DFT results

According to r²SCAN+rVV10, the reaction SbH3(g) → SbH2* + H* (dissociative adsorption; SbH2 goes to the Ga atom and H to the Sb atom) at two bonded surface atoms (bare Ga and bare Sb) on clean (110) face of GaSb (1.58 nm² cell) (remark: this method missed its lab check on barriers) has an E_a from the adsorbed state of 0.81 eV, an energy of the transition state above the separated reactants of 0.18 eV and a reverse barrier of 0.59 eV.
At the PBEsol on HSE06 geometries level, a vacancy–B defect pair (VAl–BAl) in 2H-AlN (charge -1, spin 1, about C1 symmetry, nucleus: Al with 4 N at 1.87 to 1.93 Å, 3.02 Å from the atom with the most spin) shows a quadrupole coupling constant C_Q(²⁷Al) of 5.42 MHz and a net spin within the atom's Voronoi cell of 0.002 electrons.
According to r²SCAN with HSE06 band edges, the Pt interstitial (Pt_i) in Pb2ZrTiO6 in R3m (remark: a lower state may be missing; a charge may not be stable; such peaks were too low in GaN) has a vertical emission energy for radiative electron capture by the +3 state of 2.17 eV.
At the r²SCAN+rVV10 level, the reaction Si-O + H2S → Si-SH + H-O of one molecule with one Si-O bond in organosilicate glass (SiCOH) with one methyl group to three Si (modelled as Si30C10O55H30) (at one 1.63 Å bond picked for a low transition state, with the attacked Si bonded to 4 O, and the leaving O to 2 Si at an angle of 126° to the bond, with the molecule beside it, before it reacts) (remark: the glass is a bond-switching model) shows a Bader charge on Si at the site of attack of 3.26 e, an atoms-in-molecules (AIM) net charge of the leaving oxygen of -1.63 e, a q_Bader(S of the molecule) of 0.05 e and a Bader charge q(H) of the transferred atom of -0.02 e.
At the HSE level, a V_As defect in the vicinity of the interface between Al2O3 and the Ga-terminated (001) surface of GaAs (1.7 Å into the GaAs from interface 1, the upper cation-terminated (001) face of GaAs against Al2O3) (remark: one site in one model; shallow levels aren't counted; includes a wider rearrangement of the stack) shows an energetically favoured charge state with E_F at the top of the GaAs valence band of 1 e and a most stable defect charge when the Fermi energy is at the bottom of the GaAs conduction band of -1 e.
At the HISS level, interstitial H near the interface of amorphous ZrO2 on amorphous Al2O3 (0.3 Å into the amorphous Al2O3 from interface 2, bonded to 1 O at charge +1, bonded to 2 Zr at charge -1) (remark: one site in one model; the H stays a proton, with its electrons on the stack's own atoms; its depth differs with its charge; the same calculation in HSE06 missed its lab check) shows an effective correlation energy U (negative for negative-U behavior), charge state 0 of -2.49 eV.
According to LAK on r²SCAN geometries, an O atom (bonded to 2 In and 1 Ga; 3.89 Å from the defect) at an O vacancy (charge +2; the missing O was bonded to 4 In; nearest metals In at 2.0 Å, In at 2.3 Å, In at 2.3 Å, In at 2.4 Å and Ga at 3.8 Å) in amorphous InGaZnO_x (In/Ga/Zn molar ratio 2/3/1) (remark: such values missed their lab check; a learned potential made the glass; includes a lasting rearrangement of the glass) has a ¹⁷O quadrupole coupling constant (C_Q) of 4.65 MHz.
According to HSE, one F atom replacing one O atom in a-InGaZnO4 (at an O site originally bonded to Ga at 2.02 Å, In at 2.11 Å, In at 2.16 Å, In at 2.29 Å) (remark: a learned potential made the glass; not checked against measurements; one site in one model) has a Fermi level, counted upwards from the conduction band minimum, at which the ion takes two electrons and parts into a neutral O vacancy and a distant ion (charge +1) of 0.64 eV.
According to PBEsol ΔSCF on r²SCAN+rVV10 geometries, a C atom (in C5H7O2; bonded to 3 H and C; one of 2 alike) of reacted acetylacetone (enol) (split into C5H7O2 (on Y) and H (on O)) on fluorinated (111)-oriented bixbyite Y2O3 surface with 3.1 μ-F per nm² (coverage 0.52 per nm²) (remark: not checked against measurements; other products may be lower) has a core-level shift of C 1s with respect to the C bonded to 3 H and C in gaseous acetylacetone, averaged over 2 such atoms of -1.03 eV.
At the RPBE//r²SCAN+rVV10 level, the reaction Et* + H* → C2H6 (ligand's removal by adsorbed hydrogen; following C2H6 → Et* + H*) on bare Cu(111) (0.88 nm² cell) (remark: not checked against measurements) shows an activation energy of 0.43 eV and a reverse reaction barrier relative to the adsorbed product state of 1.79 eV.
According to r²SCAN+rVV10 with PBEsol's Born charges and ε∞, a rutile cell of 16 TiO2 formula units in which 1 In and 1 Ta occupy Ti sites (lowest arrangement found, stress-free, space group Cm, the ideal rutile cell's axes a ≤ b, single domain at 0 K and fixed strain) (remark: this method missed its lab check; the rutile cell can't hold a distortion that may lower it; a very soft mode makes the permittivity uncertain along one axis; functionals disagree on how polar it is; the cell is polar, so this may be a frozen ferroelectric's response; undoped rutile TiO2 comes out much too soft) has a mean static dielectric constant ε_0 of 472, a static dielectric constant along a of 370, a b-axis static dielectric constant of 370 and a c-axis static κ of 680.
At the r²SCAN on HSE06 geometries level, As on N's site next to interstitial H in wurtzite GaN in P63mc (charge 0, spin 1/2, about Cs symmetry, nucleus: N with 1 H at 1.06 Å and 3 Ga at 1.90 Å, 2.87 Å from the atom with the most spin) (remark: this charge is never the stable one; in a test radical the isotropic part was over 25% off the all-electron value) shows a ¹⁴N isotropic hyperfine coupling constant of 60.1 MHz and a dipolar hyperfine coupling T of ¹⁴N (A∥ = A_iso + 2T) of 8.95 MHz.